Computed values

Compound	Symmetry	Theory	Remark	Calculated E_gap [eV]
UGeTe	I4/mmm	HSE06	-	0.0
InNi2Pu2	P4/mbm	PBEsol	not the ground state	0.0